DFT results

Crystal, System, Method, Remark, "Molecular E_ads, negative for exothermic adsorption [eV]"
amorphous SiO2 with 4.1 OH per nm², "Hf(NO3)4 adsorbed on a full inhibitor layer of (dimethylamino)trimethylsilane (bound by SiMe3(NMe2) + H* → SiC3H9* + C2H7N; 2.8 per nm²), less one molecule per cell,, 1.45 nm² cell", ωB97M-V//r2SCAN+rVV10, not checked against measurements; one patch of a glass that a learned potential made; the slab has a lower form, -1.07
bare W(110), "Mo(CO)6 adsorbed on a full inhibitor layer of butyltrihydroxysilane (bound by Si(nBu)(OH)3 → SiC4H11O3* + ½ H2; 5.4 per nm²), less one molecule per cell,, 1.48 nm² cell", r2SCAN+rVV10, not checked against measurements; the reference layer relaxed to a lower form, -0.60